{"compound": "CsCrGeTe3", "space_group": "P2_1/m, #11", "method": "r2SCAN+rVV10", "saturation magnetisation μ_0M_s [T]": 0.17}